DFT results

According to transition-state theory on HSE06-D3(BJ)//r²SCAN+rVV10, the reaction O-[C8H11O2Si]* + Ru(EtCp)2 → O-Ru(EtCp)* + [C8H11O2Si]EtCp (Ru(EtCp)2 = bis(ethylcyclopentadienyl)ruthenium) at a full inhibitor layer of trimethoxy(phenyl)silane (bound by SiPh(OMe)3 + H* → SiC8H11O2* + CH4O; 2.1 per nm²) on amorphous SiO2 with 4.1 OH/nm² (A = 1.45 nm², P = 10 Pa) (remark: not checked against measurements; a higher saddle may lie on the way; from a constrained structure, not a true saddle; one patch of a glass that a learned potential made; the separated products may be too high; the slab has a lower form; with estimated vibrations) has a log10 of the net rate per site in s⁻¹ at 150 °C, ignoring competing reactions of -45.6, a log10 of the net rate per site in s⁻¹ at 250 °C, ignoring competing reactions of -37.6 and a log10 of the net rate per site in s⁻¹ at 350 °C, ignoring competing reactions of -32.0.
According to transition-state theory on optB88-vdW//r²SCAN+rVV10, the reaction W(CO)6 → W(CO)5* + CO at a full inhibitor layer of aniline (bound by aniline + OH* → C6H6N* + H2O; 4.5 per nm²), less one molecule per cell, on amorphous Al2O3 with 7.2 OH/nm² (A = 1.11 nm², P = 10 Pa) (remark: not checked against measurements; from a constrained structure, not a true saddle; one patch of a glass that a learned potential made; the slab has a lower form; with estimated vibrations) has a log10 of the net rate per site in s⁻¹ at 150 °C, ignoring competing reactions of -25.6, a log10 of the net rate per site in s⁻¹ at 250 °C, ignoring competing reactions of -20.8 and a log10 of the net rate per site in s⁻¹ at 350 °C, ignoring competing reactions of -17.6.
At the transition-state theory on optB88-vdW//r²SCAN+rVV10 level, the reaction Ru(acac)2(CO)2 → Ru(acac)2(CO)* + CO (Ru(acac)2(CO)2 = bis(acetylacetonato)dicarbonylruthenium) on β-Si3N4(0001) with 6.0 OH and 6.0 NH per nm² (1.50 nm² cell, gas at 10 Pa) (remark: r2SCAN+rVV10 missed its lab check on sticking probabilities; a lower path may exist; the saddle may be that of another motion; the slab has a lower form; with estimated vibrations) shows a log10 of the net rate per site in s⁻¹ at 150 °C, ignoring competing reactions of -14.5, a log10 of the net rate per site in s⁻¹ at 250 °C, ignoring competing reactions of -12.2, a log10 of the net rate per site in s⁻¹ at 350 °C, ignoring competing reactions of -10.7 and a log10 of the net rate per site in s⁻¹ at 450 °C, ignoring competing reactions of -9.5.
According to transition-state theory on rev-vdW-DF2//r²SCAN+rVV10, the reaction [C2H5O]* + Hf(OtBu)4 → OtBu* + [C2H5O]Hf(OtBu)3 (Hf(OtBu)4 = tetrakis(tert-butoxo)hafnium) at a full inhibitor layer of ethanol (bound by EtOH → C2H5O* + ½ H2; 4.7 per nm²), less one molecule per cell, on bare copper(111) (A = 1.48 nm², P = 10 Pa) (remark: not checked against measurements; from a constrained structure, not a true saddle; with estimated vibrations) has a log10 of the net rate per site in s⁻¹ at 150 °C, ignoring competing reactions of -10.7, a log10 of the net rate per site in s⁻¹ at 250 °C, ignoring competing reactions of -9.5 and a log10 of the net rate per site in s⁻¹ at 350 °C, ignoring competing reactions of -8.7.
According to transition-state theory on r²SCAN+rVV10, the reaction [C2H5O]* + Ru(tmm)(CO)3 → [C2H5O]Ru(tmm)(CO)2* + CO (Ru(tmm)(CO)3 = tricarbonyl(trimethylenemethane)ruthenium) at a full inhibitor layer of ethanol (bound by EtOH → C2H5O* + ½ H2; 5.9 per nm²) on bare molybdenum(110) (A = 1.54 nm², P = 10 Pa) (remark: not checked against measurements; from a constrained structure, not a true saddle; the final products' energy is unknown; with estimated vibrations) has a log10 of the net rate per site in s⁻¹ at 150 °C, ignoring competing reactions of -29.4, a log10 of the net rate per site in s⁻¹ at 250 °C, ignoring competing reactions of -24.4 and a log10 of the net rate per site in s⁻¹ at 350 °C, ignoring competing reactions of -20.9.
According to transition-state theory on r²SCAN+rVV10, the reaction MoO2Cl2 → MoO2Cl* + Cl* on amorphous HfO2 with 6.7 OH per nm² (1.19 nm² cell, gas at 10 Pa) (remark: this method missed its lab check on sticking probabilities; a higher saddle may lie on the way; one patch of a glass that a learned potential made; other bonds change too; the product can fall back, so it assumes a further step that takes 1 s; the saddle may be that of another motion) has a log10 of the net rate per site in s⁻¹ at 150 °C, ignoring competing reactions of 0.2, a log10 of the net rate per site in s⁻¹ at 250 °C, ignoring competing reactions of 0.2, a log10 of the net rate per site in s⁻¹ at 350 °C, ignoring competing reactions of 0.2 and a log10 of the net rate per site in s⁻¹ at 450 °C, ignoring competing reactions of -1.2.
According to transition-state theory on r²SCAN+rVV10, the reaction Hf(NEtMe)4 → C12H31HfN4* + H* (by C-H scission; Hf(NEtMe)4 = tetrakis(ethylmethylamido)hafnium) at a full inhibitor layer of bis(dimethylamino)dimethylsilane (bound by SiMe2(NMe2)2 → SiC6H17N2* + ½ H2; 1.9 per nm²) on bare ruthenium(0001) (A = 1.57 nm², P = 10 Pa) (remark: not checked against measurements; assumes that the H is carried off; the inhibitors move aside, over an unknown barrier; with estimated vibrations) has a log10 of the net rate per site in s⁻¹ at 150 °C, ignoring competing reactions of -10.1, a log10 of the net rate per site in s⁻¹ at 250 °C, ignoring competing reactions of -9.5 and a log10 of the net rate per site in s⁻¹ at 350 °C, ignoring competing reactions of -9.1.
According to transition-state theory on r²SCAN+rVV10, the reaction Hf(NEtMe)4 → C12H31HfN4* + H* (by C-H scission; Hf(NEtMe)4 = tetrakis(ethylmethylamido)hafnium) at a full inhibitor layer of acetylacetone (enol) (bound by Hacac → C5H7O2* + ½ H2; 2.7 per nm²) on bare tungsten(110) (A = 1.48 nm², P = 10 Pa) (remark: not checked against measurements; a product has no bond to the surface, and might desorb; assumes that the H is carried off; with estimated vibrations) has a log10 of the net rate per site in s⁻¹ at 150 °C, ignoring competing reactions of -19.6, a log10 of the net rate per site in s⁻¹ at 250 °C, ignoring competing reactions of -17.3 and a log10 of the net rate per site in s⁻¹ at 350 °C, ignoring competing reactions of -15.7.